Simulation summary

[r2SCAN meta-GGA] K2HgTiSe4 (space group I-42m): formation energy = -1.1 eV/atom
[rVV10] Sn2Se3 (space group R-3m): formation energy = -0.4 eV/atom
[r2SCAN meta-GGA] CaLaCu2Pb2 (space group P-3m1): formation energy = -0.4 eV/atom
[r2SCAN+rVV10] InSnCrH6 (space group P-6m2): formation energy = 0.3 eV/atom
[HSE06 hybrid DFT] ScGa2 (space group P6/mmm) (remark: doubtful: it includes the strain energy of another functional's geometry): formation energy = -0.6 eV/atom
[r2SCAN meta-GGA] ZrNbSi2As2 (space group P4mm): formation energy = -0.7 eV/atom
[r2SCAN meta-GGA] Pb5SSe3Te (space group I4mm): formation energy = -0.6 eV/atom
[PET-OMAD-S+D3(BJ) (machine-learned potential)] Sc2Bi2Sb2Te9 (space group Cm): formation energy = -0.5 eV/atom
[r2SCAN meta-GGA] La2AgPtGa4Al8 (space group I4/mmm): formation energy = -0.6 eV/atom
[SOGGA] BaTi2O5 (space group C2/m) (remark: doubtful: it includes the strain energy of another functional's geometry): formation energy = -3.2 eV/atom
[PET-OMat-S (machine-learned potential)] NaAc2FeSe6 (space group Fm-3m): formation energy = -1.0 eV/atom
[AM05] WMoRuNi (space group Pmm2): formation energy = 0.0 eV/atom
[AM05] Ni6CuAgAl4 (space group I4/mmm): formation energy = -0.4 eV/atom
[MACE-MPA-0 (machine-learned potential)] TaCu6Ni2 (space group C2/m): formation energy = 0.0 eV/atom
[rVV10] C10H10Br6IN2P (space group C2/m): formation energy = -0.2 eV/atom
[WC] CrFe3 (space group P4/mmm): formation energy = 0.1 eV/atom